DFT results

Within r2SCAN+rVV10, ytterbium-doped tetragonal HfO2 (space group P42/nmc) with Yb on 18.8% of its cation sites and compensating vacancies on 4.69% of its O sites (zero external stress, random alloy modelled by one Hf26Yb6O61 SQS) (remark: the tetragonal cell is distorted, and is tetragonal only on average; nearer to cubic than to tetragonal) is found to have a volume per cation site of 33.22 Å³.